With r²SCAN, we obtain for tetragonal LaFeCuSi2 [I-4m2] a plasma energy ħω_p of 2.62 eV, a square root of the mean-square Fermi velocity of 3.05 ×10⁵ m/s, a product of resistivity and mean free path of 24.1 ×10⁻¹⁶ Ω m², an ωp,min of 2.53 eV, a highest plasma frequency ωp in any direction of 2.79 eV and a ρλ product along the best axis of 22.7 ×10⁻¹⁶ Ω m².
With r²SCAN, we obtain for hexagonal Sc4GeSiC2 [P-6m2] a plasma energy ħω_p of 4.92 eV, a square root of the mean-square Fermi velocity of 9.59 ×10⁵ m/s, a product of resistivity and mean free path of 19.8 ×10⁻¹⁶ Ω m², an ωp,min of 0.91 eV, a highest plasma frequency ωp in any direction of 5.99 eV and a ρλ product along the best axis of 13.4 ×10⁻¹⁶ Ω m².
With r2SCAN+rVV10, we obtain for monoclinic Au2InSnBi [C2/m] a plasma energy ħω_p of 5.37 eV, a square root of the mean-square Fermi velocity of 8.41 ×10⁵ m/s, a product of resistivity and mean free path of 15.4 ×10⁻¹⁶ Ω m², an ωp,min of 4.45 eV, a highest plasma frequency ωp in any direction of 6.15 eV and a ρλ product along the best axis of 12.4 ×10⁻¹⁶ Ω m².
Calculations on cubic Sr4Sb3 [I-43d] with r2SCAN+rVV10 yield a plasma energy ħω_p of 1.76 eV, a square root of the mean-square Fermi velocity of 2.18 ×10⁵ m/s and a product of resistivity and mean free path of 39.1 ×10⁻¹⁶ Ω m².
Calculations on orthorhombic Ti11Co4Al9 [Cmmm] with r²SCAN yield a plasma energy ħω_p of 1.72 eV, a square root of the mean-square Fermi velocity of 1.93 ×10⁵ m/s, a product of resistivity and mean free path of 36.5 ×10⁻¹⁶ Ω m², an ωp,min of 1.42 eV, a highest plasma frequency ωp in any direction of 2.10 eV and a ρλ product along the best axis of 28.0 ×10⁻¹⁶ Ω m².
Calculations on orthorhombic Mg5RhAu6 [Immm] with r²SCAN yield a plasma energy ħω_p of 5.41 eV, a square root of the mean-square Fermi velocity of 7.39 ×10⁵ m/s, a product of resistivity and mean free path of 13.7 ×10⁻¹⁶ Ω m², an ωp,min of 4.79 eV, a highest plasma frequency ωp in any direction of 5.69 eV and a ρλ product along the best axis of 11.8 ×10⁻¹⁶ Ω m².
With r²SCAN, we obtain for monoclinic Ag2Co2US6 [C2/m] a plasma energy ħω_p of 1.25 eV, a square root of the mean-square Fermi velocity of 2.59 ×10⁵ m/s, a product of resistivity and mean free path of 89.4 ×10⁻¹⁶ Ω m², an ωp,min of 0.82 eV, a highest plasma frequency ωp in any direction of 1.72 eV and a ρλ product along the best axis of 52.1 ×10⁻¹⁶ Ω m².
With r²SCAN, we obtain for monoclinic Sc6BiAs2Se3 [C2/m] a plasma energy ħω_p of 3.27 eV, a square root of the mean-square Fermi velocity of 4.53 ×10⁵ m/s, a product of resistivity and mean free path of 22.0 ×10⁻¹⁶ Ω m², an ωp,min of 2.45 eV, a highest plasma frequency ωp in any direction of 3.75 eV and a ρλ product along the best axis of 16.8 ×10⁻¹⁶ Ω m².
With r²SCAN, we obtain for tetragonal Mn14FeCo [P4/mmm] a plasma energy ħω_p of 3.53 eV, a square root of the mean-square Fermi velocity of 3.26 ×10⁵ m/s, a product of resistivity and mean free path of 13.9 ×10⁻¹⁶ Ω m², an ωp,min of 3.12 eV, a highest plasma frequency ωp in any direction of 3.72 eV and a ρλ product along the best axis of 12.8 ×10⁻¹⁶ Ω m².
With r²SCAN, we obtain for tetragonal Mg2Rh5AlSi2 [P4/mbm] a plasma energy ħω_p of 2.99 eV, a square root of the mean-square Fermi velocity of 4.69 ×10⁵ m/s, a product of resistivity and mean free path of 27.8 ×10⁻¹⁶ Ω m², an ωp,min of 2.13 eV, a highest plasma frequency ωp in any direction of 4.20 eV and a ρλ product along the best axis of 14.3 ×10⁻¹⁶ Ω m².
Calculations on orthorhombic Ba3Bi5 [Fdd2] with r2SCAN+rVV10 yield a plasma energy ħω_p of 2.60 eV, a square root of the mean-square Fermi velocity of 5.14 ×10⁵ m/s, a product of resistivity and mean free path of 39.7 ×10⁻¹⁶ Ω m², an ωp,min of 1.52 eV, a highest plasma frequency ωp in any direction of 3.03 eV and a ρλ product along the best axis of 30.3 ×10⁻¹⁶ Ω m².
With r²SCAN, we obtain for tetragonal Mg2Pd8Zn [P4/mmm] a plasma energy ħω_p of 4.03 eV, a square root of the mean-square Fermi velocity of 3.39 ×10⁵ m/s, a product of resistivity and mean free path of 13.8 ×10⁻¹⁶ Ω m², an ωp,min of 3.96 eV, a highest plasma frequency ωp in any direction of 4.07 eV and a ρλ product along the best axis of 13.5 ×10⁻¹⁶ Ω m².